According to r2SCAN meta-GGA, Y3Al4Si6 [No. 164] has a wavelength at the reflectance minimum of 580 nm and a dip reflectance of 47 %. According to r2SCAN meta-GGA, Sc2ZnP [No. 38] has a wavelength at the reflectance minimum of 610 nm and a dip reflectance of 33 %.